Calculated properties

rhombohedral BaCo2(PO4)2 in #148 / r²SCAN+U / magnetisation: 0.44 T